With r2SCAN + spin-orbit coupling, we obtain for InLi₂S₄Sb (#10) a spin splitting of the valence band of 0.00 meV, a valence-band spin-splitting coefficient α of 0.00 eV Å, a spin splitting ΔCB of 0.00 meV and a spin-splitting strength α in the conduction band of 0.00 eV Å.
With r2SCAN + spin-orbit coupling, we obtain for C10H9ClO2 (P-1) a spin splitting of the valence band of 0.00 meV, a valence-band spin-splitting coefficient α of 0.00 eV Å, a spin splitting ΔCB of 0.00 meV and a spin-splitting strength α in the conduction band of 0.00 eV Å.
With r2SCAN + spin-orbit coupling, we obtain for Ca₂MgO₆Te (#12) a spin splitting of the valence band of 0.00 meV, a valence-band spin-splitting coefficient α of 0.00 eV Å, a spin splitting ΔCB of 0.00 meV and a spin-splitting strength α in the conduction band of 0.00 eV Å.
With r2SCAN + spin-orbit coupling, we obtain for CsP₂S₄ScSe₃ (#5) a spin splitting of the valence band of 4 meV, a spin splitting ΔCB of 4 meV and a spin-splitting strength α in the conduction band of 0.25 eV Å.
Calculations on BaCu₂F₈ (#5) with r2SCAN + spin-orbit coupling yield a spin splitting of the valence band of 4 meV and a spin splitting ΔCB of 5 meV.
Calculations on Ra₃S₆Sc₂ (#139) with r2SCAN + spin-orbit coupling yield a spin splitting of the valence band of 0.00 meV, a valence-band spin-splitting coefficient α of 0.00 eV Å, a spin splitting ΔCB of 0.00 meV and a spin-splitting strength α in the conduction band of 0.00 eV Å.
With r2SCAN + spin-orbit coupling, we obtain for F₃InSn (#8) a spin splitting of the valence band of 0.00 meV, a valence-band spin-splitting coefficient α of 0.09 eV Å and a spin splitting ΔCB of 68 meV.
With r2SCAN + spin-orbit coupling, we obtain for C₉H₁₁N₃O₂ (#9) a spin splitting of the valence band of 0.00 meV and a spin splitting ΔCB of 0.00 meV.
With r2SCAN + spin-orbit coupling, we obtain for Br₄CsOPa (#12) a spin splitting of the valence band of 0.00 meV, a valence-band spin-splitting coefficient α of 0.00 eV Å, a spin splitting ΔCB of 0.00 meV and a spin-splitting strength α in the conduction band of 0.00 eV Å.
Calculations on wurtzite GaSb (P63mc) with r2SCAN + spin-orbit coupling yield a spin splitting of the valence band of 0.00 meV, a spin splitting ΔCB of 7 meV and a spin-splitting strength α in the conduction band of 0.59 eV Å.
Calculations on Cs₂Zn(SO₄)₂·6H₂O (#14) with r2SCAN + spin-orbit coupling yield a spin splitting of the valence band of 0.00 meV, a valence-band spin-splitting coefficient α of 0.00 eV Å, a spin splitting ΔCB of 0.00 meV and a spin-splitting strength α in the conduction band of 0.00 eV Å.
With r2SCAN + spin-orbit coupling, we obtain for AuIn₅S₈ (#216) a spin splitting of the valence band of 57 meV and a spin splitting ΔCB of 0.00 meV.